Ge(110), with one H on each top Ge atom, etch step (*Ge)(*GeH)2Ge(OH) + HF(g) → (*GeH)2GeF(OH) + *GeH (HF breaking the Ge-Ge back bond), 1.36 nm² cell | HSE06-D3(BJ)//r2SCAN+rVV10 with a ωB97M-V cluster correction (remark: r2SCAN+rVV10 missed its lab check on barriers) | reaction barrier measured from the adsorbed initial state 2.04 eV | barrier height relative to the separated reactants 1.53 eV | back-reaction barrier 1.54 eV
Si(110), with one H on each top Si atom, etch step H2O2(g) → H2O (near the surface, with no covalent bond to it) + O (on the site's own Si and its neighbour Si), with the surface's Si-Si (the named bond) parted (the first reaction of H2O2 near the Si-Si chain bond of (*Si)(*SiH)2SiF), 1.25 nm² cell | r2SCAN+rVV10 (remark: this method missed its lab check on barriers; another bond may react more easily) | reaction barrier measured from the adsorbed initial state 0.59 eV | barrier height relative to the separated reactants 0.28 eV | back-reaction barrier 5.41 eV | overall barrier height (largest energy of any state relative to any preceding state) 0.59 eV
α-cristobalite SiO$_2$(101) at 4.9 NH$_2$/nm², etch step (*O)SiF3 + HF(g) + NH3(g) → *OH + NH3(g) + SiF4(g) (HF breaking the last Si-O back bond, with NH3 as the proton's relay; once the site has reacted with 2 HF), A$_{cell}$ = 1.63 nm² | RPBE//r2SCAN+rVV10 (remark: r2SCAN+rVV10 missed its lab check on barriers; the surface is metastable, as it has a lower form) | reaction barrier measured from the adsorbed initial state 0.72 eV | barrier height relative to the separated reactants 0.11 eV | reverse barrier from an intermediate 0.46 eV